Calculated properties

compound  case  functional  remark  net Mo atom uptake per ALD cycle at 100 °C [atoms/nm²]  net Mo atom uptake per ALD cycle at 200 °C [atoms/nm²]  net Mo atom uptake per ALD cycle at 300 °C [atoms/nm²]  net Mo atom uptake per ALD cycle at 400 °C [atoms/nm²]
thermal (plasma-free) ALD of Mo on Mo(321), MoF<sub>6</sub> + HCOOH chemistry  doses: 10 Pa for 2 s then 100 Pa for 10 s, with 5 s purges  a mean-field microkinetic model on rev-vdW-DF2 (worse than guessing on published processes)  this model missed its lab check; every site acts as a step edge in the model; no growth of Mo, with solid MoF3 favoured; that may be false, as this functional puts deposition too far uphill  0.00  0.00  0.00  -0.0055